Computed values

We ran r²SCAN ΔSCF on a Ta atom (bonded to 5 N at 2.17 to 2.27 Å and 1 Ta at 2.85 Å; 2.1 Å from the defect's centre; 4.5 Å into the electrode from the electrode's other outer plane) at an N vacancy (4.4 Å into the electrode from the electrode's outer plane) in a stack of amorphous HfO2 sandwiched between TaN(001) electrodes with 4.8 additional O atoms/nm² (remark: atoms' shifts narrowly missed their lab check; one small model of the interface; the stack has a lower, rebuilt form) and found that its Ta 4f XPS binding energy difference (solid vs. Fermi level minus gas-phase TaF5 vs. vacuum level) is -12.17 eV and its Ta 4f core-electron binding energy (CEBE) minus its mean inside the electrode without the defect is -0.31 eV.
We ran r²SCAN ΔSCF on a Ta atom (bonded to 1 O at 2.08 Å, 5 N at 2.13 to 2.36 Å and 1 F at 2.18 Å; bonded to the added F; in the electrode's outer plane) at interstitial F (2.0 Å into the amorphous Al2O3 from the electrode's outer plane) in a stack of amorphous Al2O3 sandwiched between TaN(001) electrodes with 4.8 additional O atoms/nm² (remark: atoms' shifts narrowly missed their lab check; one small model of the interface; the stack has a lower, rebuilt form) and found that its Ta 4f XPS binding energy difference (solid vs. Fermi level minus gas-phase TaF5 vs. vacuum level) is -11.19 eV and its Ta 4f core-electron binding energy (CEBE) minus its mean inside the electrode without the defect is 0.55 eV.